First-principles data

TiVGe2Si2 (space group F222, orthorhombic), (110) surface, 6.2 Å thin film
functional: r2SCAN
work function Φ: 4.72 eV

Si2GeN4 (space group P21/m)
functional: MACE-MPA-0+D3(BJ) (machine-learned potential)
formation energy from the elements: -0.92 eV per atom

Li2CuO2 (space group Immm, orthorhombic), neutral Li_i, 25-atom simulation cell, with respect to the elemental phases
functional: PBE
defect formation energy: -0.29 eV

YBi3O4Cl4, 2D sheet
functional: RPBE
remark: doubtful: it includes the strain energy of another functional's geometry
mixing energy relative to isostructural BiOCl and YOCl sheets: 5.429 meV/atom

η-AuSn4 (space group Ccce, orthorhombic), (001) surface, 13.0 Å thin film
functional: PBEsol
density of states N(E) averaged over approximately E_F ± 0.2 eV: 0.551 states/eV per atom

TiNbGe2Si2 (space group C2, monoclinic), (100) surface, 8.5 Å thin film
functional: PBE
remark: doubtful: it includes the strain energy of another functional's geometry
E_surf: 1.62 J/m²

HfZrN (space group Pmn2_1, orthorhombic)
functional: r2SCAN
density of states N(E) averaged over approximately E_F ± 0.2 eV: 0.400 states/eV per atom

Ba3Sr3P4O16 (space group C2/m, monoclinic)
functional: SevenNet-0+D3(BJ) (machine-learned potential)
formation energy from the elements: -3.03 eV per atom

Y2ScAlO6 (space group R3, rhombohedral), neutral v_O (next to 1 Al, 1 Sc and 2 Y), simulation box of 40 atoms
functional: HSE06
calculated maximum bandgap in the neighbourhood of the Fermi energy: 3.456 eV
calculated energy separation between the highest filled and lowest empty states: 2.466 eV

ZrSn2S6, In substituting for Sn in a sheet, 1 in 6
functional: PBEsol
work function Φ: 6.72 eV

Ba2TiTaO6 (space group P4/mmm), neutral H interstitial, 30-atom cell, from the pure elements
functional: PBEsol
defect formation energy: 1.69 eV

LiTi3S6 (space group P-3m1, trigonal)
functional: PBE+D3(BJ)
a-axis length: 3.364 Å
lattice parameter c: 17.15 Å

MnCoFe5Ni (space group P4/mmm, tetragonal)
functional: PET-OMat-S (machine-learned potential)
G_VRH: 73.30 GPa
VRH-averaged elastic modulus E: 189.2 GPa
elastic tensor component C11: 270.8 GPa
elastic tensor component C12: 59.45 GPa
elastic tensor component C13: 122.1 GPa
elastic tensor component C33: 206.6 GPa

SiGe5 (space group I-4m2, tetragonal), (100) surface, film thickness: 6.0 Å, termination: H
functional: PBEsol
surface energy referenced to the bulk and molecular H2: 0.331 J/m²

wurtzite InN (space group P6_3mc, hexagonal), (10-10) surface, 12.2 Å thin film
functional: PET-MAD-S 1.6 (machine-learned potential)
E_surf: 1.42 J/m²

MnP-type NiGe, (001) surface, 5.7 Å thin film
functional: PBE
work function Φ: 4.30 eV

Sn2GeSSe5 (space group Cm, monoclinic), 2D sheet, 1-layer slab
functional: r2SCAN
remark: doubtful: it includes the strain energy of another functional's geometry
formation energy from the elements: -0.32 eV per atom

BaCu2PAs (space group I4mm, tetragonal), Sn_As, on 1 of 5 sublattice sites
functional: PBEsol
density of states N(E) averaged over approximately E_F ± 0.4 eV: 0.422 states/eV per atom

Cs2PbSnBrCl5 (space group P4/mmm, tetragonal)
functional: PET-OMAD-S (machine-learned potential)
V/N: 35.2 Å^3/atom

YTlBr4 (space group Cmmm, orthorhombic), (010) surface, 5.2 Å thin film
functional: HSE06@PBE
calculated E_g: 4.39 eV

Mg (space group R-3m), (0001) surface, 13.0 Å film
functional: PBEsol
avg. NN distance r_NN: 3.166 Å
slab thickness d between the centres of the outermost atoms: 10.39 Å
smallest interatomic separation: 3.166 Å

r-TiAl2, neutral Ti_Al (next to 8 Al and 4 Ti), simulation box of 24 atoms
functional: PBE
mean radial displacement of the defect's first coordination shell (positive outward): 0.000 Å
max. displacement of host atoms: 0.080 Å

WS2, neutral W vacancy in a sheet, 36-atom cell, W-rich
functional: PBE
defect formation energy: 6.51 eV

α-MoTe2, 2D sheet, N = 2 layers
functional: rev-vdW-DF2
electron effective mass m*: 0.54 m_0